Simulation summary

Compound  Symmetry  Method  Remark  E_f [eV/atom]
Hf3Zr3PtCu  No. 146  LDA  doubtful: it includes the strain energy of another functional's geometry  -0.26
CaMgAu2Si2  No. 164  PET-OMat-S (machine-learned potential)  -  -0.48
BeCu2GeS4  I-4  HSE  -  -0.63
Co7Ni3  No. 12  HSE  doubtful: it includes the strain energy of another functional's geometry  -0.06
Li2MgTiS4  No. 82  PET-MAD-S 1.6 (machine-learned potential)  -  -1.55
Ni5Al  No. 123  HSE  doubtful: the cell isn't fully relaxed  -0.22
C2H12Tl2N2  P21/c  r²SCAN+D3(BJ)  -  0.10
WRu2Co  Pmm2  LDA  doubtful: it includes the strain energy of another functional's geometry  -0.04
Sn2Cd2SeTe3  No. 156  rev-vdW-DF2  -  -0.14
Sr6Pt2Au  No. 162  r²SCAN  -  -0.67
Hg2Pt2Ga  No. 71  PET-MAD-S 1.6 (machine-learned potential)  -  -0.25
InGa3NAs3  P3m1  HSE  doubtful: it includes the strain energy of another functional's geometry  -0.11
IrGa2  No. 225  HSE  doubtful: it includes the strain energy of another functional's geometry  -0.46
CsCu2P  No. 141  r²SCAN  -  -0.22
Ni5Al6  No. 71  BEEF-vdW  -  -0.62
Sc4PtCdAlGa  R3m  r²SCAN  -  -0.71
BaCaSnBiO6  F-43m  GGA-PBEsol  -  -1.92
Ti3Ru  No. 225  PET-OMat-S (machine-learned potential)  -  -0.28
Ir3GaC  No. 221  GGA-PBEsol  -  0.34
YHf2Co3  P4/mmm  LDA  doubtful: it includes the strain energy of another functional's geometry  -0.36
NbIr3Al2  No. 123  PET-MAD-S 1.6 (machine-learned potential)  -  -0.92
C6H8Cl2N2Ni  No. 13  HSE  doubtful: it includes the strain energy of another functional's geometry  -0.29
NaSbSe2  No. 166  PET-OMat-S (machine-learned potential)  -  -0.64
InGa2NSb2  No. 8  PET-OMat-S (machine-learned potential)  -  0.05
PbHf2ZrO7  No. 11  r²SCAN  -  -3.37
Ba2AgPd3Al4  No. 115  GGA-PBEsol  -  -0.55
Sr3Pd3Ga2Sn  No. 8  optB88-vdW  doubtful: it includes the strain energy of another functional's geometry  -0.63
YRhZn4  No. 216  r²SCAN  -  -0.52
MoSn2SSe5  P3m1  LDA  doubtful: it includes the strain energy of another functional's geometry  -0.32
BaScPd2Sb2  No. 164  HSE  doubtful: it includes the strain energy of another functional's geometry  -1.19
MnFePtNi5  No. 123  GGA-PBEsol  -  -0.12
Cr6CSe2  No. 12  PET-OMat-S (machine-learned potential)  -  0.04